Computed values

NiRh4CuAl2 in #123 by r2SCAN -> electrons per atom (filled shells, Ni 3d) 8.6, band centre from the Fermi level (filled shells, Ni 3d) -2.47 eV, electrons per atom (filled shells, Rh 4d) 8.5, band centre from the Fermi level (filled shells, Rh 4d) -2.64 eV, electrons per atom (filled shells, Cu 3d) 9.7, band centre from the Fermi level (filled shells, Cu 3d) -2.38 eV